[r2SCAN meta-GGA] Si (Fd-3m), Pt on Si's site at the Lomer edge dislocation, Burgers vector 1/2⟨110⟩, line along ⟨110⟩, glide plane (001), core structure: 5/7 ring, one defect per 15.4 Å of line (remark: this method missed its lab check; the crystal between the cell's cores is strongly sheared): binding energy to the dislocation (positive if they attract, charge 0) = 1.16 eV
[r2SCAN meta-GGA] CSi (P6₃mc), Si vacancy at the Si core of the Frank partial of vacancy type, 4H polytype, b = 1/4[0001], ξ along ⟨11-20⟩, faulted (0001) plane, lowest-energy core among those searched, 12.3 Å line length per defect (remark: this method missed its lab check in Si; a neighbour fills the vacancy at the core or in the bulk): binding energy to the dislocation (positive if they attract, charge +1) = 3.63 eV, binding energy to the dislocation (positive if they attract, charge +2) = 3.50 eV, binding energy to the dislocation (positive if they attract, charge 0) = 4.05 eV, binding energy to the dislocation (positive if they attract, charge -1) = 3.61 eV, binding energy to the dislocation (positive if they attract, charge -2) = 3.89 eV